First-principles data

Formula  Symmetry  Theory  E_form [eV per atom]
K7Ca8Bi8MgCl48  No. 1  PBEsol  -1.73
La2MnSb4  No. 115  r2SCAN  -0.92
CaMg15Nb32O96  No. 5  r2SCAN  -3.00
Ti2Co5GaB2  No. 127  r2SCAN  -0.49
Be15GaSn16P32  P-4  HSEsol  -0.28
Pb2La4I3  No. 164  optB86b-vdW  -1.05
Tl4Nb4O13  F-43m  r2SCAN  -2.20
MgZnSi2P4  No. 82  r2SCAN+rVV10  -0.44